Calculated properties

When Mn2AgAu9 intermetallic in P4/mmm is calculated with DFT-r2SCAN, the formation energy from the elements is -0.15 eV per atom.

When C10H9CdNO8 in P-1 is calculated with r²SCAN+rVV10, the formation energy from the elements is -0.61 eV per atom.

When MgPd8Te2 (magnesium palladium telluride) in P-1 is calculated with DFT-r2SCAN, the formation energy from the elements is -0.35 eV per atom.

We ran DFT-r2SCAN on La2Zn6Ge3 (lanthanum zinc germanide) in P-62m and found that its formation energy from the elements is -0.51 eV per atom.

When ScMgZr2 intermetallic in Pmm2 is calculated with DFT-r2SCAN, the formation energy from the elements is 0.04 eV per atom.

We ran DFT-r2SCAN on BaMnRuP2 (barium manganese ruthenium phosphide) in I-4m2 and found that its formation energy from the elements is -0.96 eV per atom.

When Ti5In intermetallic in Cmmm is calculated with DFT-r2SCAN, the formation energy from the elements is -0.12 eV per atom.

We ran DFT-r2SCAN on PdAm(IO3)4 in P1 and found that its formation energy from the elements is -0.69 eV per atom.

We ran DFT-r2SCAN on K3PtH5 (potassium platinum hydride) in P4/mbm and found that its formation energy from the elements is -0.44 eV per atom.

When C8H7BrN4 in Pca21 is calculated with r²SCAN+rVV10, the formation energy from the elements is 0.07 eV per atom.

We ran r²SCAN+rVV10 on Zn3PAt3 in Pm and found that its formation energy from the elements is -0.39 eV per atom.

When Y4RhIn12 in Im-3m is calculated with DFT-r2SCAN, the formation energy from the elements is -0.54 eV per atom.

When CsK5O2I2 in Cmmm is calculated with r²SCAN+rVV10, the formation energy from the elements is -1.43 eV per atom.

When C9H18B10 in P-1 is calculated with r²SCAN+rVV10, the formation energy from the elements is -0.07 eV per atom.

We ran r²SCAN+rVV10 on NH4NiWSe4 in P1 and found that its formation energy from the elements is -0.37 eV per atom.

We ran r²SCAN+rVV10 on KSr2Cd2Sb3 in Pnma and found that its formation energy from the elements is -0.86 eV per atom.

When Tl2YGaCl6 (thallium yttrium gallium chloride) in R-3 is calculated with r²SCAN+rVV10, the formation energy from the elements is -1.71 eV per atom.

When La2Cu6Si3 (lanthanum copper silicide) in P-62m is calculated with DFT-r2SCAN, the formation energy from the elements is -0.35 eV per atom.

We ran r²SCAN+rVV10 on Cs6PbBr8 (cesium lead bromide) in R-3 and found that its formation energy from the elements is -1.84 eV per atom.

We ran DFT-r2SCAN on Rb2F13 (rubidium fluoride) in P-1 and found that its formation energy from the elements is -0.83 eV per atom.

We ran DFT-r2SCAN on HfZr2 intermetallic in Pnma and found that its formation energy from the elements is 0.01 eV per atom.

We ran DFT-r2SCAN on Y2Mg3Zn2 intermetallic in C2/m and found that its formation energy from the elements is -0.22 eV per atom.

When KIn(C2O4)2·4H2O in I41/a is calculated with r²SCAN+rVV10, the formation energy from the elements is -1.30 eV per atom.

When K3At2Cl in P-3m1 is calculated with r²SCAN+rVV10, the formation energy from the elements is -1.73 eV per atom.